DFT results

Calculations on neutral cobalt on the iridium site (Co_Ir) in Ti₄Ir₂Co (R3̄m, rhombohedral) (28-atom simulation cell) with DFT (PBEsol) (remark: doubtful) yield a total spin magnetic moment of the cell of 1.765 Bohr magnetons.

With r2SCAN+SOC, we obtain for the (100) surface of TiPtAuCu (I-4m2) (9.7 Å film) (remark: doubtful: it includes the strain energy of another functional's geometry) a surface formation energy of 1.9 J/m^2.

With DFT (PBEsol), we obtain for Pt₃AgAu (Cm, monoclinic) a N(E) within ~0.4 eV of E_F of 0.889 states/eV per atom and an excess enthalpy over a mechanical mixture of R3̄m Pt₃Au₂ and R3̄m Pt₃Ag₂ of -9.496 meV per atom.

Calculations on YRu₆P₄ (P6̄m2, hexagonal) with MS0 yield a N(E) within ~0.4 eV of E_F of 0.406 states/eV per atom.

With MACE-MPA-0 (machine-learned potential), we obtain for the (110) surface of SrCuMnSe₃ (Cmcm, orthorhombic) (3.7 Å thick film) a surface formation energy of 0.4 J/m^2.

Calculations on a two-dimensional crystal of HfZrVS₆ (Cm, monoclinic) (thickness 1 layer) with r2SCAN+D3(BJ)-ATM yield an electron affinity of 6.1 eV.

With LAK, we obtain for Tl2CS3 (C2/c) (remark: doubtful: it includes the strain energy of another functional's geometry) an E_form of -0.3 eV per atom. Measurements on Tl2CS3 (phase not stated) find a formation enthalpy of -87.9 kJ/mol (298 K).

Calculations on a neutral vacant palladium site (Va_Pd) in Pd₂Ag₇ (P6̄2m, hexagonal) (27-atom simulation cell) with r2SCAN meta-GGA yield a N(E) within ~0.4 eV of E_F of 0.276 states/eV per atom.

With HSE06 hybrid DFT, we obtain for Rb₂Cd₂OSe₂ (P1̄, triclinic) a mean atomic volume of 28 Å³/atom.

With BEEF-vdW, we obtain for antiperovskite Mn₄N a net spin moment of 2.2 μB per atom. Experimentally, it has a saturation moment per atom of 0.228 μB (fcc).

Calculations on CoNiCu₃ (Cm, monoclinic) with DFT-LDA yield a calculated bandgap of 0.0 eV.

With DFT-LDA, we obtain for an antimony-for-sulfur substitution (Sb_S) (site 6 of 6) in Cd₄Hg₃S₆Se (P1, triclinic) (1 out of 12) (remark: doubtful: it includes the strain energy of another functional's geometry) a substitution energy of 1.9 eV.

Calculations on the (101) surface of α-TeO₂ (12.2 Å thick film) with HISS yield a valence band maximum below the vacuum level of 7.3 eV.

With EAM (force field), we obtain for CoNi3 (R-3m) a modulus of rigidity (Hill average) of 79.56 GPa, a Hill Young's modulus E_H of 207.9 GPa, an elastic stiffness coefficient c11 of 313.0 GPa, an elastic stiffness coefficient c12 of 125.3 GPa, an elastic stiffness coefficient c13 of 100.6 GPa and an elastic stiffness coefficient c33 of 335.1 GPa.

With HSE06 hybrid DFT, we obtain for the (100) surface of LaAu₂ZnAl (I4̄m2, tetragonal) (6.3 Å thick film) (remark: doubtful: it includes the strain energy of another functional's geometry) a surface formation energy of 1.2 J/m^2.

Calculations on S substituting for C in Mo2PtC (P-3m1) (1 in 9) with SOGGA (remark: doubtful: it includes the strain energy of another functional's geometry) yield a substitution energy of 1.9 eV.

Calculations on the (100) surface of Fe₂CoPt (I4̄m2, tetragonal) (3.6 Å thick film) with SevenNet-l3i5 (machine-learned potential) yield a surface formation energy of 1.4 J/m^2.

Calculations on a tellurium-for-selenium substitution (Te_Se) (next to 3 Ag, 1 Bi and 2 Sb) in Ag₂BiSbSe₄ (Imma, orthorhombic) (1 out of 16) with HISS yield a calculated widest band gap in the vicinity of the Fermi level of 0.821 eV and a calculated gap between the highest occupied and lowest unoccupied levels of 0.821 eV.

With r2SCAN+D4, we obtain for Fr2LiAlF6 (P-3m1) a calculated widest band gap in the vicinity of the Fermi level of 7.528 eV and a calculated gap between the highest occupied and lowest unoccupied levels of 7.528 eV.

Calculations on the (0001) surface of CmCl3 (P63/m) (6.2 Å film) with optPBE-vdW yield a maximum local spin moment of 6.758 Bohr magnetons.

Calculations on the (001) surface of Co2Pd3Ni4 (C2/m) (11.0 Å film) with r2SCAN+rVV10 yield a workfunction of 4.9 eV.

Calculations on a neutral vacant silver site (Va_Ag) (site 3 of 3) in Ca₄MgAg₃ (P4/mmm, tetragonal) (32-atom simulation cell) with MS-PBEl yield a N(E) within ~0.4 eV of E_F of 0.714 states/eV per atom.

With HSE06 hybrid DFT, we obtain for a neutral vacant strontium site (Va_Sr) (16-fold site) in Sr₃PtPd₈ (C2/m, monoclinic) (36-atom simulation cell, with respect to the elemental phases) (remark: doubtful: it includes the strain energy of another functional's geometry) a ΔE_f of 3.2 eV.

With r2SCAN+SOC, we obtain for the (100) surface of Hf2NiZnN (P4/nmm) (11.9 Å film) a N(E) within ~0.2 eV of E_F of 0.461 states/eV per atom.